First-principles data

Calculations on Al$_{Ga}$ in Ga [Cmce, No. 64] (1 in 32) with GGA-PBEsol yield a N(E) within ~0.4 eV of E$_{F}$ of 0.221 states/eV per atom.

Calculations on Bi$_{Te}$ in Mg$_{3}$Cu$_{2}$As$_{2}$Te [P4/mmm, No. 123] (1 in 4) with GGA-PBE yield a N(E) within ~0.4 eV of E$_{F}$ of 0.338 states/eV per atom.